DFT results

formula; case; functional; remark; out-of-plane IR intensity per cell [km/mol]
amorphous SiO2 with 4.1 OH per nm²; band of the bend of OH bonded to Mo and Si (one mode per cell) at the reacting site before the step O-H* + O-MoOCl3* → (O)2MoOCl2* + HCl (earlier: MoOCl4 binds at O-H and loses Cl as HCl), 1.5 nm² cell; r2SCAN+rVV10; "not checked against measurements; one small patch, and a learned potential made the glass"; 36